LiAlTe2 [I-42d], (110) surface, 6.7 Å film
functional: HSE06
theoretical smallest direct gap: 2.613 eV

Ru5Co [P-3m1]
functional: r2SCAN
electronic density of states near the Fermi level (within about 0.4 eV): 0.852 states/eV per atom
spin polarization near EF: -8.11 %
largest atomic spin magnetic moment: 1.790 μB

Zr3Fe [P4/mmm], (110) surface, 6.8 Å film
functional: HSE06
electronic density of states near the Fermi level (within about 0.2 eV): 0.653 states/eV per atom
spin polarization near EF: -19.76 %

tristrontium tungstate [R-3], Mo_W defect (site 1 of 2), 1 in 4
functional: r2SCAN
length of lattice vector a: 9.851 Å
c-axis length: 11.49 Å
average distance from the impurity site to the 6 nearest atoms: 1.935 Å
ΔV/V (per-atom volumes): -0.158 %

Ti2FeIr2PdAl2 [P-4m2], Ru substituting for Ir (8-fold site), 1 in 8
functional: PBEsol
electronic density of states near the Fermi level (within about 0.4 eV): 0.506 states/eV per atom
spin polarization near EF: 20.07 %
total spin moment per cell: 1.537 μB
largest atomic spin magnetic moment: 0.530 μB

CaBi2O6 [P-31m], (11-20) surface, 8.3 Å film
functional: MACE-MPA-0 (machine-learned potential)
surface energy: 0.82 J/m^2

La2AgCu3As4 [P-4m2], v_Cu^{×} defect (4-fold site), 30-atom cell, from the pure elements
functional: PBEsol
remark: doubtful
E_f: -0.10 eV

Y3CoTe (0 1 0) [P21/m], 11.6 Å film
functional: PBEsol
surface energy: 1.19 J/m^2

Cu4MnTe4 [I-42m], Re_Mn defect, 1 in 4
functional: PBEsol
substitution energy: 1.76 eV

TaRu3Al2 [P4/mmm]
functional: PET-MAD-S 1.6 (machine-learned potential)
polycrystalline shear modulus in the Voigt-Reuss-Hill approximation: 119.3 GPa
Hill Young's modulus EH: 300.5 GPa
c11: 388.7 GPa
c12: 132.6 GPa
c13: 106.4 GPa
c33: 400.4 GPa

CaMg2Cu4 (1 0 0) [I4/mmm], 6.6 Å film
functional: PBEsol
surface energy: 1.30 J/m^2

PbFe2SnO6 [Pmn21]
functional: MS-B86bl
remark: not the ground state
net magnetic moment μ: 0.74 Bohr magnetons per atom

Fe6Co2Pt [Immm]
functional: PET-OMat-S (machine-learned potential)
cell volume per atom: 12.2 Å3/atom

Fr2AsP2 [Fmmm], v_Fr^{×} defect (8-fold site), 30-atom cell, from the pure elements
functional: r2SCAN+rVV10
remark: doubtful: it includes the strain energy of another functional's geometry
E_f: 2.10 eV

Al4PAs2Sb [Amm2], P_Al^{×} defect (next to 2 As and 2 P), 32-atom cell, from the pure elements
functional: vdW-DF2
remark: doubtful: it includes the strain energy of another functional's geometry
E_f: 3.21 eV

TiNiSb (1 1 0) [F-43m], 10.4 Å film
functional: HISS
E_vac − EF: 4.63 eV